DFT results

formula & system & functional & remark & unrelaxed removal energy of neutral H (all atoms fixed) [eV] \\
\hline
Si(110) with a monolayer of H in on-top sites (one per top-layer Si) & recoil ejection of H from the surface, outermost H atom with 1 H-Si bond to the surface, recoil along the outward surface normal, 1.25 nm² cell, 0 K & HSE06 on r²SCAN geometries & the same calculation in r2SCAN missed its lab check on differences between elements' cohesive energies & 3.48 \\